Simulation summary

[PBEsol ΔSCF on r2SCAN+rVV10 geometries] (10-10) surface of AlN with one OH group bound to each outermost aluminum atom and one hydrogen atom to each outermost nitrogen atom, C atom (in C6H18HfN3; bonded to 3 H and N; one of 6 alike) of the adsorbed product of the step O-H* + Hf(NMe2)4 → O-Hf(NMe2)3* + HNMe2, adsorbed at a surface density of 1.08 × 10¹⁴ per cm² (remark: not checked against measurements; the surface is metastable, as it has a lower form; the product may have lower forms): core-level C 1s binding-energy shift relative to C bonded to 3 H and N in gaseous Hf(NMe2)4, a mean over 8 such atoms = -1.14 eV
[PBEsol ΔSCF on r2SCAN+rVV10 geometries] hydroxylated monoclinic HfO2(-111), with 2.3 terminal OH and 2.3 bridging OH per nm², C atom (in C8H19HfO3; bonded to 3 H and C; one of 6 alike) of the adsorbed product of the step O-Hf(OtBu)3* + H2O → O-Hf(OH)(OtBu)2* + tBuOH (earlier: Hf(OtBu)4 binds at O-H and loses OtBu as tBuOH), coverage 0.76 per nm² (remark: not checked against measurements; the product may have lower forms): core-level C 1s binding-energy shift (relative to C bonded to 3 H and C in gaseous Hf(OtBu)4) = 0.25 eV
[HSE06 ΔSCF on r2SCAN geometries] 4H-SiC, Vac_Si-F_C, 4H polytype, charge -3, on the Si site with 4 C at 1.88 to 1.89 Å and the C site with 4 Si at 1.88 to 1.90 Å, atom: C with 3 Si at 1.77 Å, 2.1 Å from the defect (remark: such values missed their lab check): C 1s binding energy shift with respect to the corresponding site in the pristine bulk = -3.15 eV, C 1s core-level binding energy shift relative to the average over C sites in the perfect crystal = -3.18 eV
[RPBE ΔSCF on r2SCAN+rVV10 geometries] clean NiSi(010) (Pnma setting, b the shortest axis), C atom (bonded to 2 H, N and C; one of 4 alike) of intact adsorbed Hf(NEtMe)4, adsorbed at a surface density of 0.44 × 10¹⁴ per cm² (remark: not checked against measurements; the thin slab distorts; the surface is metastable, as it has a lower form; the hole is probably overscreened in this small cell; a charge-transfer final state, so the main line may lie higher): core-level C 1s binding-energy shift (relative to C bonded to 2 H, N and C in gaseous Hf(NEtMe)4, after adding the adsorbate-free surface's work function) = 0.19 eV
[HSE06 ΔSCF on r2SCAN+rVV10 geometries] OH-terminated amorphous SiO2 (4.1 OH nm⁻²), C atom (in a molecule with no bond to the surface; bonded to 3 F and C; one of 2 alike) of intact adsorbed hexafluoroacetylacetone (enol), adsorbed at a surface density of 0.69 × 10¹⁴ per cm² (remark: not checked against measurements; one small patch, and a learned potential made the glass; the surface is metastable, as it has a lower form): C 1s chemical shift relative to C bonded to 3 F and C in gas-phase Hhfac, mean of 2 such atoms = -0.56 eV
[r2SCAN ΔSCF on HSE06 geometries] SiO2 on 4H-SiC(0001) and (000-1), C atom (bonded to 3 Si at 1.78 to 1.79 Å; 1.9 Å from the defect's centre; 6.4 Å into the 4H-SiC from the interface at the Si face (0001) of 4H-SiC) at a Si vacancy (charge -2; 5.8 Å into the 4H-SiC from the interface at the Si face (0001) of 4H-SiC) in a stack (remark: atoms' shifts narrowly missed their lab check; one small model of the interface): C 1s binding energy minus its average over interior sites of the 4H-SiC without the defect = -2.65 eV
[PBEsol ΔSCF on r2SCAN+rVV10 geometries] Ru(0001) slab with an ordered (2×2) overlayer of O adatoms in threefold hcp positions (¼ monolayer), C atom (bonded to 3 H and Si; one of 3 alike) of intact adsorbed SiMe3(OH), adsorbed at a surface density of 0.99 × 10¹⁴ per cm² (remark: not checked against measurements; the hole is probably overscreened in this small cell): core-level C 1s binding-energy shift (relative to C bonded to 3 H and Si in gaseous SiMe3(OH), after adding the adsorbate-free surface's work function) = -0.62 eV
[PBEsol ΔSCF on r2SCAN+rVV10 geometries] bare amorphous Al2O3, C atom (bonded to H, 2 C and Ru; one of 10 alike) of intact adsorbed RuCp2, coverage 0.90 per nm² (remark: not checked against measurements; one small patch, and a learned potential made the glass; a bond of the surface opens): core-level C 1s binding-energy shift (relative to C bonded to H, 2 C and Ru in gaseous RuCp2) = 1.65 eV
[HSE06 ΔSCF on r2SCAN+rVV10 geometries] OH/H-terminated Ge(100)-(2×1) (one of each per dimer, all OH on the same side of the dimer row), C atom (in C6H18N3Zr; bonded to 3 H and N; one of 6 alike) of the adsorbed product of the step O-H* + Zr(NMe2)4 → O-Zr(NMe2)3* + HNMe2, adsorbed at a surface density of 0.78 × 10¹⁴ per cm² (remark: not checked against measurements; the product may have lower forms): carbon 1s core-level binding-energy shift relative to gas-phase TDMAZ C bonded to 3 H and N, averaged over 8 atoms = -0.54 eV
[r2SCAN ΔSCF on r2SCAN+rVV10 geometries] clean C54-TiSi2(001) slab, C atom (bonded to N and 3 C) of intact adsorbed Ta(NtBu)(NEt2)3, adsorbed at a surface density of 0.64 × 10¹⁴ per cm² (remark: not checked against measurements; the thin slab distorts; the surface is metastable, as it has a lower form; partly dissociated, with a bond stretched by over 18%; at best metastable, as a reacted form is lower; a bond of the surface opens): core-level C 1s binding-energy shift (relative to C bonded to N and 3 C in gaseous Ta(NtBu)(NEt2)3, after adding the adsorbate-free surface's work function) = -0.49 eV, initial-state part of the C 1s shift (relative to C bonded to N and 3 C in gaseous Ta(NtBu)(NEt2)3, after adding the adsorbate-free surface's work function) = 1.10 eV, final-state (screening) part of the C 1s shift (relative to C bonded to N and 3 C in gaseous Ta(NtBu)(NEt2)3, after adding the adsorbate-free surface's work function) = -1.59 eV
[r2SCAN ΔSCF on r2SCAN+rVV10 geometries] ZnO(0001) (wurtzite, hydroxylated, 5.6 bridging OH/nm²), C atom (bonded to 3 H and N; C-N 1.45 Å; one of 4 alike) of intact adsorbed Hf(NMe2)4, adsorbed at a surface density of 0.92 × 10¹⁴ per cm² (remark: not checked against measurements; the slab has an unscreened polarization field; a bond of the surface opens): core-level C 1s binding-energy shift relative to C bonded to 3 H and N in gaseous Hf(NMe2)4, a mean over 8 such atoms = -2.64 eV, ground-state (initial-state) contribution to the C 1s binding-energy shift relative to C bonded to 3 H and N in gaseous Hf(NMe2)4, averaged over 8 such atoms = -1.69 eV, final-state part of the C 1s binding-energy shift vs. the mean of 8 C atoms bonded to 3 H and N in gas-phase Hf(NMe2)4 = -0.95 eV
[r2SCAN ΔSCF on r2SCAN+rVV10 geometries] clean W(110) surface, C atom (in C4H10O2P; bonded to 3 H and C) of reacted BuPO3H2 (split into C4H10O2P (on W) and OH (on W)), adsorbed at a surface density of 0.67 × 10¹⁴ per cm² (remark: not checked against measurements; other products may be lower): core-level C 1s binding-energy shift (relative to C bonded to 3 H and C in gaseous BuPO3H2, after adding the adsorbate-free surface's work function) = -1.10 eV, initial-state part of the C 1s shift (relative to C bonded to 3 H and C in gaseous BuPO3H2, after adding the adsorbate-free surface's work function) = 0.73 eV, final-state (screening) part of the C 1s shift (relative to C bonded to 3 H and C in gaseous BuPO3H2, after adding the adsorbate-free surface's work function) = -1.83 eV
[PBEsol ΔSCF on r2SCAN+rVV10 geometries] clean Pt(111) surface, C atom (in C2H5; bonded to 2 H and C, and to Pt of the surface; one of 2 alike) of reacted GaEt3 (split into C2H5Ga (on Pt) and 2 × C2H5 (on Pt)), adsorbed at a surface density of 0.94 × 10¹⁴ per cm² (remark: not checked against measurements; other products may be lower): core-level C 1s binding-energy shift (relative to C bonded to 2 H, C and Ga in gaseous GaEt3, after adding the adsorbate-free surface's work function) = -0.41 eV
[PBEsol ΔSCF on r2SCAN+rVV10 geometries] OH/NH-terminated β-Si3N4(0001) with 6.0 OH nm⁻² and 6.0 NH nm⁻², C atom (in C8H25HfN4; bonded to 3 H and N; C-N 1.48 Å; one of 2 alike) of reacted Hf(NMe2)4 (turned into C8H25HfN4 (with H from the slab, on O)), adsorbed at a surface density of 0.67 × 10¹⁴ per cm² (remark: not checked against measurements; the surface is metastable, as it has a lower form; other products may be lower): core-level C 1s binding-energy shift relative to C bonded to 3 H and N in gaseous Hf(NMe2)4, a mean over 8 such atoms = 0.44 eV
[r2SCAN ΔSCF on r2SCAN+rVV10 geometries] clean (10-10) surface of GaN, C atom (in C5H7O2; bonded to O and 2 C; one of 2 alike) of reacted acetylacetone (enol) (split into C5H7O2 (on Ga) and H (on N)), adsorbed at a surface density of 1.01 × 10¹⁴ per cm² (remark: not checked against measurements; other products may be lower; less sure, as electrons probably drifted into a level that the hole pulls down): ΔE_B C 1s vs. gas-phase Hacac C bonded to O and 2 C (C–O 1.25 Å, C–C 1.43–1.50 Å) = -0.95 eV, final-state (screening) part of the C 1s shift (relative to C bonded to O and 2 C in gaseous Hacac, C-O 1.25 Å, C-C 1.43 to 1.50 Å) = -1.74 eV
[r2SCAN ΔSCF on r2SCAN+rVV10 geometries] OH-terminated m-ZrO2(001) (7.5 bridging OH nm⁻²), C atom (in C4H10AlO; bonded to 3 H and C; one of 2 alike) of the adsorbed product of the step O-H* + AlMe2(OiPr) → O-AlMe(OiPr)* + CH4, adsorbed at a surface density of 0.93 × 10¹⁴ per cm² (remark: not checked against measurements; the product may have lower forms): C 1s ΔBE relative to C bound to 3 H and C in gas-phase DMAI = -0.90 eV, initial-state part of the C 1s shift (relative to C bonded to 3 H and C in gaseous AlMe2(OiPr)) = 0.13 eV, final-state relaxation contribution to the C 1s core-level shift, referenced to C bonded to 3 H and C in the free AlMe2(OiPr) molecule = -1.03 eV
[HSE06 ΔSCF on r2SCAN+rVV10 geometries] bare anatase TiO2(101), C atom (in C9H21O3Ti; bonded to H, O and 2 C; C-O 1.45 Å, C-C 1.51 to 1.52 Å; one of 2 alike) of the adsorbed product of the step Ti(OiPr)4 → Ti(OiPr)3* + OiPr*, coverage 0.86 per nm² (remark: not checked against measurements; the product may have lower forms): core-level C 1s binding-energy shift (relative to C bonded to H, O and 2 C in gaseous Ti(OiPr)4) = 0.22 eV
[PBEsol ΔSCF on r2SCAN+rVV10 geometries] OH-terminated MgO(111) with a bridging OH density of 13.1 nm⁻², C atom (in C5H5MgO3; bonded to H and 2 C; C-C 1.36 to 1.46 Å) of the adsorbed product of the step O-Mg(C5H5)* + O3 → O-Mg(C5H5O3)* (earlier: MgCp2 binds at O-H and loses Cp as CpH), adsorbed at a surface density of 1.09 × 10¹⁴ per cm² (remark: not checked against measurements; the product may have lower forms): chemical shift of the C 1s binding energy against C with H, 2 C and Mg neighbours in magnesocene vapour = -2.22 eV
[PBEsol ΔSCF on r2SCAN+rVV10 geometries] hydroxyl-covered hexagonal La2O3(0001) bearing 10.0 OH groups per square nanometer, C atom (in C4H12N2Zr; bonded to 3 H and N; one of 4 alike) of the adsorbed product of the step O-H* + O-Zr(NMe2)3* → (O)2Zr(NMe2)2* + HNMe2 (earlier: Zr(NMe2)4 binds at O-H and loses NMe2 as HNMe2), adsorbed at a surface density of 0.83 × 10¹⁴ per cm² (remark: not checked against measurements; one of several forms of this termination; the surface is metastable, as it has a lower form; the product may have lower forms; a little less sure, as it converged slowly): carbon 1s core-level binding-energy shift relative to gas-phase TDMAZ C bonded to 3 H and N, averaged over 8 atoms = -1.78 eV
[r2SCAN ΔSCF on r2SCAN+rVV10 geometries] bare Mo(110), C atom (bonded to H and 2 C, and to 2 Mo of the surface; one of 3 alike) of intact adsorbed MgCp2, coverage 0.89 per nm² (remark: not checked against measurements; partly dissociated, with a bond stretched by over 18%): core-level C 1s binding-energy shift (relative to C bonded to H, 2 C and Mg in gaseous MgCp2, after adding the adsorbate-free surface's work function) = -1.23 eV, initial-state part of the C 1s shift (relative to C bonded to H, 2 C and Mg in gaseous MgCp2, after adding the adsorbate-free surface's work function) = 1.70 eV, final-state (screening) part of the C 1s shift (relative to C bonded to H, 2 C and Mg in gaseous MgCp2, after adding the adsorbate-free surface's work function) = -2.93 eV
[r2SCAN ΔSCF on r2SCAN+rVV10 geometries] bare diamond(100), with symmetric dimers (2×1), C atom (bonded to 3 H and C; C-C 1.51 Å) of intact adsorbed acetylacetone (enol), adsorbed at a surface density of 0.99 × 10¹⁴ per cm² (remark: not checked against measurements; at best metastable, as a reacted form is lower): C 1s chemical shift ΔE_b against C with 3 H and one C as neighbours (the heavy one at 1.50 Å) in acetylacetone vapour = -1.16 eV, initial-state part of the C 1s shift (relative to C bonded to 3 H and C in gaseous Hacac, 1.50 Å from its heavy neighbour) = 0.41 eV, final-state (screening) part of the C 1s shift (relative to C bonded to 3 H and C in gaseous Hacac, 1.50 Å from its heavy neighbour) = -1.57 eV
[PBEsol ΔSCF on r2SCAN+rVV10 geometries] clean Ir(111) surface, C atom (bonded to O and 3 C) of intact adsorbed tBuOH, adsorbed at a surface density of 0.98 × 10¹⁴ per cm² (remark: not checked against measurements): core-level C 1s binding-energy shift (relative to C bonded to O and 3 C in gaseous tBuOH, after adding the adsorbate-free surface's work function) = -0.24 eV
[HSE06 ΔSCF on r2SCAN+rVV10 geometries] OH-terminated amorphous InGaZnO4 (6.9 OH nm⁻²), C atom (in C6H16N2Zr; bonded to 3 H and N; one of 2 alike) of the adsorbed product of the step O-H* + O-Zr(NEtMe)3* → (O)2Zr(NEtMe)2* + HNEtMe (earlier: Zr(NEtMe)4 binds at O-H and loses NEtMe as HNEtMe), adsorbed at a surface density of 0.86 × 10¹⁴ per cm² (remark: not checked against measurements; one small patch, and a learned potential made the glass; the surface is metastable, as it has a lower form; the product may have lower forms): ΔE_B(C 1s) referenced to the mean of 4 C atoms bonded to 3 H and N in gas-phase TEMAZ = -0.54 eV
[r2SCAN ΔSCF on r2SCAN+rVV10 geometries] bare zinc-blende ZnS(110), C atom (bonded to O and 2 C; one of 2 alike) of intact adsorbed acetylacetone (enol), adsorbed at a surface density of 0.82 × 10¹⁴ per cm² (remark: not checked against measurements; less sure, as electrons probably drifted into a level that the hole pulls down): ΔE_B C 1s vs. gas-phase Hacac C bonded to O and 2 C (C–O 1.25 Å, C–C 1.43–1.50 Å) = 0.08 eV, final-state (screening) part of the C 1s shift (relative to C bonded to O and 2 C in gaseous Hacac, C-O 1.25 Å, C-C 1.43 to 1.50 Å) = -1.70 eV
[r2SCAN ΔSCF on r2SCAN+rVV10 geometries] bare bixbyite In2O3(111), C atom (bonded to 2 H, N and C; C-N 1.48 Å, C-C 1.52 Å) of intact adsorbed Hf(NEtMe)4, coverage 0.56 per nm² (remark: not checked against measurements): shift in C 1s core binding energy relative to carbon attached to 2 H, N and another C in Hf(NMeEt)4 gas = 0.32 eV, initial-state core-level binding-energy shift of C 1s relative to C bonded to 2 H, N and C in TEMAH gas = 1.60 eV, final-state part of the C 1s CLS vs. C bonded to 2 H, N and C in gas-phase TEMAH = -1.28 eV
[r2SCAN ΔSCF on r2SCAN+rVV10 geometries] bare Pd(111), C atom (in CH3; bonded to 3 H, and to Pd of the surface) of the adsorbed product of the step AlMe3 → AlMe2* + Me*, coverage 0.95 per nm² (remark: not checked against measurements; the product may have lower forms): vacuum-referenced C 1s BE shift (adsorbate-free substrate's work function added) from the vapor-phase AlMe3 value for C with bonds to 3 H and Al = -1.23 eV, initial-state part of the C 1s shift (relative to C bonded to 3 H and Al in gaseous AlMe3, after adding the adsorbate-free surface's work function) = 2.12 eV, final-state (screening) part of the C 1s shift (relative to C bonded to 3 H and Al in gaseous AlMe3, after adding the adsorbate-free surface's work function) = -3.35 eV
[PBEsol ΔSCF on r2SCAN+rVV10 geometries] clean (100) surface of TiN, C atom (in C2H6Al; bonded to 3 H and Al; one of 2 alike) of the adsorbed product of the step AlMe3 → AlMe2* + Me*, adsorbed at a surface density of 0.86 × 10¹⁴ per cm² (remark: not checked against measurements; the program warned about the relaxation's electronic state; the product may have lower forms): vacuum-referenced C 1s BE shift (adsorbate-free substrate's work function added) from the vapor-phase AlMe3 value for C with bonds to 3 H and Al = -2.41 eV
[PBEsol ΔSCF on r2SCAN+rVV10 geometries] Si(100)-(2×1), with one Cl on each dimer atom, C atom (in C2H2; bonded to H and C, and to Si of the surface) of reacted C2H2 (turned into C2H2Cl (with Cl from the slab, on Si)), coverage 0.85 per nm² (remark: not checked against measurements; other products may be lower): ΔE_B(C 1s) relative to gas-phase C2H2 (C bonded to H and C) = -2.27 eV
[RPBE ΔSCF on r2SCAN+rVV10 geometries] clean Ta(110) surface, C atom (in CH3In; bonded to 3 H and In) of reacted InMe3 (split into CH3In (on Ta) and 2 × CH3 (on Ta)), adsorbed at a surface density of 0.81 × 10¹⁴ per cm² (remark: not checked against measurements; other products may be lower; a charge-transfer final state, so the main line may lie higher): chemical shift ΔE_b of the C 1s core level, vacuum-referenced by adding the adsorbate-free surface's work function, relative to C bound to 3 H and In in an isolated In(CH3)3 molecule = -0.93 eV
[PBEsol ΔSCF on r2SCAN+rVV10 geometries] clean (111) surface of Cu2O, C atom (in C3H9Si; bonded to 3 H and Si; one of 2 alike) of reacted SiMe3Cl (split into C3H9Si (on Cu and O) and Cl (on Cu)), adsorbed at a surface density of 0.81 × 10¹⁴ per cm² (remark: not checked against measurements; another termination may be more stable; the surface is metastable, as it has a lower form; includes a rearrangement of the slab; other products may be lower): ΔBE(C 1s) vs. C bonded to 3 H and 1 Si in Me3SiCl(g) = -1.01 eV
[r2SCAN ΔSCF on r2SCAN+rVV10 geometries] bare RuAl(110), C atom (in C2H5N; bonded to 3 H and N) of reacted Ta(NMe2)5 (split into C8H24N4Ta (on Al and Ru), C2H5N (on Al and Ru) and H (on Ru)), coverage 1.00 per nm² (remark: not checked against measurements; other products may be lower): C 1s XPS chemical shift vs. C bonded to 3 H and N in gas-phase Ta[N(CH3)2]5 (adsorbate-free surface work function added) = -0.15 eV
[PBEsol ΔSCF on r2SCAN+rVV10 geometries] OH-terminated amorphous Ta2O5 (4.7 OH nm⁻²), C atom (bonded to 3 H and C) of intact adsorbed acetic acid, adsorbed at a surface density of 0.79 × 10¹⁴ per cm² (remark: not checked against measurements; one small patch, and a learned potential made the glass; the surface is metastable, as it has a lower form; at best metastable, as a reacted form is lower): ΔBE(C 1s) vs. C bonded to 3 H and C in AcOH(g) = -1.16 eV